Calculated properties

According to r2SCAN+rVV10, a-Hf0.83Lu0.17O1.915 (remark: a learned potential made the glass; this method failed its lab check; its conductivities tend to be low) has an AF thermal conductivity at 100 K of 0.401 W/(m K), an AF thermal conductivity at 150 K of 0.549 W/(m K), an AF thermal conductivity at 200 K of 0.663 W/(m K), an AF thermal conductivity at 250 K of 0.747 W/(m K), an AF thermal conductivity at 400 K of 0.882 W/(m K) and an AF thermal conductivity at 500 K of 0.924 W/(m K).
According to r2SCAN+rVV10, a-La0.56Hf0.44OxNy (N/(N+O) = 0.13) (remark: a learned potential made the glass; this method failed its lab check; its conductivities tend to be low) has an AF thermal conductivity at 600 K of 0.821 W/(m K).
According to r2SCAN+rVV10, a-Si0.92Sr0.08O1.92 (remark: a learned potential made the glass; this method failed its lab check; its conductivities tend to be low) has an AF thermal conductivity at 100 K of 0.444 W/(m K), an AF thermal conductivity at 150 K of 0.613 W/(m K), an AF thermal conductivity at 200 K of 0.731 W/(m K), an AF thermal conductivity at 250 K of 0.817 W/(m K), an AF thermal conductivity at 400 K of 0.973 W/(m K) and an AF thermal conductivity at 500 K of 1.03 W/(m K).
At the r2SCAN+rVV10 level, a-Te0.6Si0.4 (remark: a learned potential made the glass; this method failed its lab check; its conductivities tend to be low) shows an AF thermal conductivity at 100 K of 0.112 W/(m K), an AF thermal conductivity at 150 K of 0.120 W/(m K), an AF thermal conductivity at 200 K of 0.124 W/(m K), an AF thermal conductivity at 250 K of 0.127 W/(m K), an AF thermal conductivity at 400 K of 0.130 W/(m K) and an AF thermal conductivity at 500 K of 0.130 W/(m K).
At the r2SCAN+rVV10 level, a-Sn0.4Ga0.36Al0.24O1.7 (remark: a learned potential made the glass; this method failed its lab check; its conductivities tend to be low) shows an AF thermal conductivity at 100 K of 0.434 W/(m K), an AF thermal conductivity at 150 K of 0.599 W/(m K), an AF thermal conductivity at 200 K of 0.717 W/(m K), an AF thermal conductivity at 250 K of 0.802 W/(m K), an AF thermal conductivity at 400 K of 0.941 W/(m K) and an AF thermal conductivity at 500 K of 0.984 W/(m K).
At the r2SCAN+rVV10 level, a-Si0.66Zr0.23Zn0.11O1.89 (remark: a learned potential made the glass; this method failed its lab check; its conductivities tend to be low) shows an AF thermal conductivity at 600 K of 0.893 W/(m K).
According to r2SCAN+rVV10, a-As30Ge30Se12Te28 (remark: a learned potential made the glass; this method failed its lab check; its conductivities tend to be low) has an AF thermal conductivity at 100 K of 0.136 W/(m K), an AF thermal conductivity at 150 K of 0.144 W/(m K), an AF thermal conductivity at 200 K of 0.147 W/(m K), an AF thermal conductivity at 250 K of 0.149 W/(m K), an AF thermal conductivity at 400 K of 0.150 W/(m K) and an AF thermal conductivity at 500 K of 0.151 W/(m K).
At the r2SCAN+rVV10 level, a-Ge31Sb22Se47 (remark: a learned potential made the glass; this method failed its lab check; its conductivities tend to be low) shows an AF thermal conductivity at 100 K of 0.157 W/(m K), an AF thermal conductivity at 150 K of 0.167 W/(m K), an AF thermal conductivity at 200 K of 0.170 W/(m K), an AF thermal conductivity at 250 K of 0.172 W/(m K), an AF thermal conductivity at 400 K of 0.174 W/(m K) and an AF thermal conductivity at 500 K of 0.175 W/(m K).
At the r2SCAN+rVV10 level, a-Si0.79Al0.21O1.895 (remark: a learned potential made the glass; this method failed its lab check; its conductivities tend to be low) shows an AF thermal conductivity at 100 K of 0.449 W/(m K), an AF thermal conductivity at 150 K of 0.631 W/(m K), an AF thermal conductivity at 200 K of 0.759 W/(m K), an AF thermal conductivity at 250 K of 0.853 W/(m K), an AF thermal conductivity at 400 K of 1.02 W/(m K) and an AF thermal conductivity at 500 K of 1.08 W/(m K).
At the r2SCAN+rVV10 level, a-H0.5B0.2N0.18C0.12 (1.810 g/cm3) (remark: a learned potential made the glass; the glass is under strong stress; this method failed its lab check; its conductivities tend to be low) shows an AF thermal conductivity at 600 K of 1.34 W/(m K).
At the r2SCAN+rVV10 level, amorphous Si92Zr8 oxynitride with 17% N (remark: a learned potential made the glass; this method failed its lab check; its conductivities tend to be low) shows an AF thermal conductivity at 600 K of 1.15 W/(m K).
At the r2SCAN+rVV10 level, a-Ge18Sb20Se62 (remark: a learned potential made the glass; this method failed its lab check; its conductivities tend to be low) shows an AF thermal conductivity at 100 K of 0.137 W/(m K), an AF thermal conductivity at 150 K of 0.146 W/(m K), an AF thermal conductivity at 200 K of 0.150 W/(m K), an AF thermal conductivity at 250 K of 0.152 W/(m K), an AF thermal conductivity at 400 K of 0.154 W/(m K) and an AF thermal conductivity at 500 K of 0.155 W/(m K).